{"formula": "RhBiSe", "sg": "P2₁3", "case": "under 3 GPa", "xc": "r²SCAN", "optical absorption threshold at 10 per micron [eV]": 1.075, "reflectance R at λ = 589 nm [%]": 53.01, "index of refraction at 589 nm": 4.087, "k at 589 nm": 2.986, "index of refraction at 193 nm": 1.204, "k at 193 nm": 1.706}
{"formula": "Zr₂Sn₂S₇Se", "sg": "P3m1", "xc": "GW (G0W0@r²SCAN)", "calculated band-gap energy [eV]": 1.64}
{"formula": "PtZn7", "sg": "Fm-3m", "xc": "TM", "density of states within about 0.2 eV of the Fermi energy [states/eV per atom]": 0.226}
{"formula": "YFeCd5", "sg": "P4/mmm", "case": "-0.8% biaxial strain in the (110) plane", "xc": "HSE06", "remark": "not the ground state", "density of states within about 0.4 eV of the Fermi energy [states/eV per atom]": 0.447, "largest local spin magnetic moment μ_spin [Bohr magnetons]": 3.132}
{"formula": "Co₆RhNi", "sg": "Pmm2", "xc": "r²SCAN", "mean atomic volume [Å³ per atom]": 11.1}
{"formula": "Ti₅Ni₃", "sg": "P4/mmm", "case": "-2.4% (001) biaxial strain", "xc": "SevenNet-0 (machine-learned potential)", "ΔE vs. the undeformed cell [meV atom⁻¹]": 6.071, "mean in-plane stress σ∥ (positive = tensile) [GPa]": -2.627}
{"formula": "Zr₃Co₂Ga₃", "sg": "P-62m", "xc": "r²SCAN", "density [g/cm³]": 7.496, "average nearest-neighbor distance ⟨dNN⟩ [Å]": 2.645, "length of lattice vector a [Å]": 6.827, "unit-cell parameter c [Å]": 3.297, "average nearest-neighbor distance at the 12-coordinate Zr site [Å]": 2.899}
{"formula": "SrTaBiO₆", "sg": "P312", "xc": "DD-r²SCANH", "calculated direct gap Eg,dir [eV]": 3.981}